First-principles data

According to LAK, Al2B2AsP2Sb (space group P1) has an electronic density of states near the Fermi level (within about 0.4 eV) of 0.131 states/eV per atom. At the optB88-vdW level, MoReS4 (space group Pmma) shows an electronic density of states near the Fermi level (within about 0.4 eV) of 0.416 states/eV per atom. At the DFT (LDA) level, a two-dimensional crystal of VSSe (space group P3m1) (2 ML) (remark: doubtful) shows a work function φ of 5.1 eV. According to DFT-PBE, antimony substituting for arsenic (next to 1 Ga and 3 In) in In5GaN3As3 (space group P31m) (1 of 9 replaced) has an electronic density of states near the Fermi level (within about 0.4 eV) of 0.238 states/eV per atom. At the HSEsol level, a two-dimensional crystal of MoSeTe (space group Pmn21) (4 ML) (remark: doubtful: the step to a band edge, which was taken from another method's bands, may not hold here) shows a theoretical lowest direct bandgap of 0.406 eV. At the DFT-PBEsol level, HfVO4(100) (space group Cmmm) (slab thickness = 13.1 Å) shows an E_surf of 0.6 J m⁻². At the SevenNet-0 (machine-learned potential) level, the (101) surface of stishovite (SiO2) (space group P42/mnm) (4.5 Å film) shows an E_surf of 0.6 J m⁻². Experiment gives SiO2 (amorphous) a mean surface energy of 0.26 J/m² (296 K, total surface energy (enthalpy), heat of solution). According to PET-OMat-S+D3(BJ) (machine-learned potential), ordered Na0.75Li0.25F (space group Pm-3m) (remark: doubtful: the cell and its end members may not have kept one structure) has an excess enthalpy over a mechanical mixture of Fm-3m LiF and Fm-3m NaF of 56.04 meV/atom. According to DFT-PBEsol, the (001) surface of B20 NiSi (space group P213) (11.2 Å film) has an E_surf of 1.1 J m⁻². At the DFT-PBEsol level, a neutral Co vacancy in IrCo2 (space group P-3m1) (27-atom cell, Ir-rich) (remark: not the ground state) shows a ΔEf of 2.2 eV. According to PET-OMat-S (machine-learned potential), ordered Ge0.7Sn0.1Si0.2 (space group Imm2) has a formation energy from the elements of 0.0 eV/atom. According to DFT-r2SCAN, a neutral interstitial hydrogen atom in AlB2-type HfB2 (supercell size: 24 atoms) has an electronic density of states near the Fermi level (within about 0.4 eV) of 0.122 states/eV per atom.